Computed values

Formula  Case  Functional  Remark  min E_seg vs. substitutional solute in bulk NiSi2 (E_seg < 0: segregation favored) [eV]
B_Si substitutional defect at the Σ11 (113) symmetric [1-10]-tilt grain boundary in fluorite NiSi2  one solute atom per 0.72 nm²  GGA-PBEsol  not checked against measurements; the solute relaxes over 1 Å off that site  -0.90